DFT results

Formula & Space group & Case & Functional & Density of states within about 0.2 eV of the Fermi level [states/eV per atom] & Drude plasma energy (mean over directions) [eV] & Drude plasma energy (in the basal plane) [eV] & Drude plasma energy (along c) [eV] & Resistivity times mean free path, ρλ (mean over directions) [10⁻¹⁶ Ω m²] & Resistivity times mean free path, ρλ (in the basal plane) [10⁻¹⁶ Ω m²] \\
\hline
AuMgSn & P6$_3$mc, no. 186 & with the lattice vectors of YAuSn & r2SCAN & 0.491 & 6.146 & 5.949 & 6.522 & 11.54 & 12.81 \\